According to RPBE//rev-vdW-DF2, BHBr₂ on W(110) (remark: the same calculation in rev-vdW-DF2 missed its lab check on binding energies; some starts fell apart, so it may be short-lived) has a harmonic free energy of adsorption at 10 Pa (200 °C) of -0.49 eV, a harmonic free energy of adsorption at 10 Pa (300 °C) of -0.22 eV and a harmonic free energy of adsorption at 10 Pa (400 °C) of 0.04 eV. At the r²SCAN level, Na incorporated on the Hf sublattice (Na_{Hf}) in monoclinic hafnium dioxide (net spin 1 μB at charge 0 and 0 μB at charge -1, in a metastable form at charge -1) (remark: one vibration describes it poorly; from an extrapolated curve; such values missed their lab check) shows a Huang Rhys factor (charge 0, from the geometry of charge -1) of 43. At the harmonic transition-state theory on rev-vdW-DF2 level, the reaction of adsorbed CoCl₂ with adsorbed BH₂ to form adsorbed CoCl and BH₂Cl on Co(0001) (remark: this method missed its lab check on barriers; the saddle is only one stage's, and another may be higher; DFT didn't follow the whole path) shows a log10 of the forward rate constant in s⁻¹ (200 °C, per site at unit coverages) of 6.5, a log10 of the forward rate constant in s⁻¹ (300 °C, per site at unit coverages) of 7.4, a log10 of the forward rate constant in s⁻¹ (400 °C, per site at unit coverages) of 8.1 and a log10 of the backward rate constant in s⁻¹ (300 °C, per site at unit coverages) of 10.8. At the transition-state theory on ωB97M-V//r2SCAN+rVV10 level, the reaction Mo(CO)6 → Mo(CO)5* + CO at a full inhibitor layer of hexafluoroacetylacetone (enol) (bound by Hhfac + NH2* → C5HO2F6* + NH3; 1.7 per nm²) on amorphous Si₃N₄ with 4.3 NH₂ and 4.3 NH per 100 Å² of surface (1.16 nm² cell, gas at 10 Pa) (remark: not checked against measurements; its edge-sharing tetrahedra may be unusually reactive; one patch of a glass that a learned potential made; the slab has a lower form; with estimated vibrations) shows a log10 of the rate constant of the reaction from the adsorbed state in s⁻¹ (250 °C) of -7.1. At the RPBE//rev-vdW-DF2 level, C₂H₆(ads) → 2 CH₃(ads) on NbSi₂(101̄2) with Si termination shows an energy of the transition state relative to the gas-phase reactant of 2.59 eV. According to r2SCAN-D4/SMD//B3LYP-D4, aqueous-phase Si–O bond scission in the SiO₂ model cluster Si(OH)F₂-OSiH₃ by H2O with the assistance of H₂PO₄⁻ (3 further explicit waters, etchant at 1 mol/L, associative path) (remark: this method missed its lab check; the change with temperature is unreliable) has a log10 of the Eyring rate per bond in s⁻¹ (80 °C, 1 mol/L of etchant) of 6.6 and a log10 of the Eyring rate per bond in s⁻¹ (160 °C, 1 mol/L of etchant) of 6.0. At the r²SCAN level, the Zn–Si complex (Zn_{Ga}–Si_{Ga}) in IGZO (InGaZnO₄) in #10 (Ga and Zn ordered in rows, charge 0, C1 symmetry, atom: the defect's Si, with 4 O as neighbours) shows a single-atom (Einstein) wavenumber (stiffest axis, with all other atoms held) of 673 cm-1, a single-atom (Einstein) wavenumber (middle axis, with all other atoms held) of 632 cm-1 and a single-atom (Einstein) wavenumber (softest axis, with all other atoms held) of 535 cm-1. According to ωB97M-V//r2SCAN+rVV10, atomic F adsorbed on α-cristobalite SiO2(101) with 2.4 OSiMe3 and 2.4 OH per nm² (coverage 0.61 per nm², reacted: on 1 Si, CH3 came loose from the slab, and in the surface 1 Si-C bond opened) (remark: not checked against measurements; one of several forms of this termination; other products may be lower) has a reactive adsorption energy from the gas (negative if exothermic) of -3.30 eV. According to r2SCAN + T-matrix and Boltzmann transport, Ni incorporated on the B sublattice (Ni_{B}) in c-boron nitride (neutral, 3 unpaired electrons) (remark: this method missed its lab check; leaves out scattering by the defect's spin or reorientation) has a lattice thermal conductivity at 300 K (1e17 defects/cm³) of 811 W/(m K), a lattice thermal conductivity at 300 K (1e18 defects/cm³) of 784 W/(m K), a lattice thermal conductivity at 300 K (1e19 defects/cm³) of 660 W/(m K), a lattice thermal conductivity at 300 K (1e20 defects/cm³) of 362 W/(m K) and a lattice thermal conductivity at 300 K (1e21 defects/cm³) of 118 W/(m K). At the r2SCAN+rVV10 level, one W atom on a free-standing h-BN monolayer with a four-atom vacancy (one N atom plus its three nearest neighbors removed) (remark: this method missed its lab check) shows a binding energy (at its deepest site, against the free atom, positive if bound) of 11.95 eV, an energy relative to the free atom (at the transition state for passing through) of -11.90 eV, an energy relative to bulk W (at its deepest site) of -3.59 eV, an energy relative to bulk W (at the transition state for passing through) of -3.54 eV, an energy relative to an adatom on the pristine sheet (at its deepest site) of -11.61 eV and an energy relative to an adatom on the pristine sheet (at the transition state for passing through) of -11.56 eV. According to GGA-PBEsol, the H–In complex (Hᵢ–In_{Ge}) in diamond-cubic germanium in #227 (at the measured lattice, charge 0, Cs symmetry, local vibrational mode: the highest of 3, mainly a stretch of Ge-H) (remark: the cell may be too small; rough, as the stretch pulls hard on its neighbours) has a harmonic wavenumber (64-site cell, one k-point) of 1844 cm-1. According to ωB97M-V//ωB97X-D3(BJ), gas-phase dissociative electron capture by [CuCl(thf)] producing [CuCl]⁻ and neutral tetrahydrofuran (thf: tetrahydrofuran) (remark: not checked against measurements) has a thermochemical threshold energy at 0 K of 0.12 eV.